DFT results

At the HISS level, an O vacancy near the interface of SiO2 on relaxed Si0.25Ge0.75(001) (5.6 Å into the amorphous SiO2 from interface 2, at a site bonded to 2 Si) (remark: one site in one model; shallow levels aren't counted) shows a stable charge across the gap of Si0.25Ge0.75 of 0.00 e.